DFT-r2SCAN run on tetragonal intermetallic MnFe8 in I4/mmm, (100) slab, film 8.4 angstroms in thickness finished: total magnetic moment per atom = 2.73 μB per atom
DFT-HSE06 run on Ba2TiMnSe6 in P-3m1 (remark: not the ground state) finished: total magnetic moment per atom = 0.30 μB per atom
DFT-r2SCAN run on HfTi3Mn2 in P4/mmm, (101) surface, 5.7 Å film (remark: doubtful) finished: total magnetic moment per atom = 0.27 μB per atom
DFT-PBEsol run on monoclinic Tm2Si2O7 in C2/m, (110) slab, film 5.3 angstroms in thickness (remark: not the ground state) finished: total magnetic moment per atom = 0.36 μB per atom
DFT-r2SCAN run on rhombohedral intermetallic Ir3Co in R-3m, (11-20) slab, film 6.7 angstroms in thickness finished: total magnetic moment per atom = 0.71 μB per atom
LDA (VWN) run on cubic intermetallic MnCo in Pm-3m finished: total magnetic moment per atom = 2.00 μB per atom
BEEF-vdW run on EuHg in Pm-3m, (110) surface, 10.7 Å film finished: total magnetic moment per atom = 3.59 μB per atom
HISS run on orthorhombic intermetallic MnNi5Zn6 in Immm, (001) slab, film 11.3 angstroms in thickness finished: total magnetic moment per atom = 0.33 μB per atom
optPBE-vdW run on MoFePtNi, (100) film, about 7 Å thick, with Mn for the outermost Fe (remark: doubtful) finished: total magnetic moment per atom = 0.56 μB per atom
N12 run on tetragonal intermetallic FeCo4Ga5 in P4/mmm, (101) slab, film 11.1 angstroms in thickness finished: total magnetic moment per atom = 0.21 μB per atom
DFT (LDA) run on monoclinic intermetallic FeCo4Ni2 in Cm finished: total magnetic moment per atom = 1.39 μB per atom
DFT-HSE06 run on orthorhombic iron cobalt boride FeCo2B in Pnma, (010) slab, film 9.8 angstroms in thickness finished: total magnetic moment per atom = 1.54 μB per atom
HSEsol run on monoclinic manganese tantalum sulfide MnTa2S6 in C2/m, nanosheet, 2 monolayers finished: total magnetic moment per atom = 0.11 μB per atom
DFT-PBEsol run on orthorhombic ScMnFeCoC in Pmmm finished: total magnetic moment per atom = 0.51 μB per atom
HISS run on trigonal SrCoSeO6 in P312, (11-20) slab, film 9.7 angstroms in thickness finished: total magnetic moment per atom = 0.22 μB per atom
DFT-HSE06 run on tetragonal cesium vanadium fluoride Cs2VF4 in I4/mmm, (100) slab, film 8.5 angstroms in thickness (remark: not the ground state) finished: total magnetic moment per atom = 0.43 μB per atom
HISS run on monoclinic Ta2CrS5Se in Cm, nanosheet, 1L finished: total magnetic moment per atom = 0.22 μB per atom
DFT-PBEsol run on tetragonal intermetallic FePt5 in P4/mmm finished: total magnetic moment per atom = 0.55 μB per atom
MS-PBEl run on monoclinic Cu2CoGeO5 in C2/m finished: total magnetic moment per atom = 0.56 μB per atom
HISS run on tetragonal Sr2MnO3Cl in P4/nmm, (100) slab, film 5.8 angstroms in thickness finished: total magnetic moment per atom = 0.57 μB per atom
DFT-PBEsol run on MnAl3 in P42/mnm finished: total magnetic moment per atom = 0.25 μB per atom
DFT-PBEsol run on orthorhombic Co4V2Si3Ge in Amm2 (remark: doubtful: the cells may be in different spin or electronic states, so their differences needn't come from the stated change) finished: total magnetic moment per atom = 0.01 μB per atom
DFT-r2SCAN run on tetragonal intermetallic Co4Pd5Ni4 in I4/m finished: total magnetic moment per atom = 0.96 μB per atom
DFT-PBEsol run on MgFe6Ge4 in R-3m, (10-11) surface, 4.2 Å film finished: total magnetic moment per atom = 1.00 μB per atom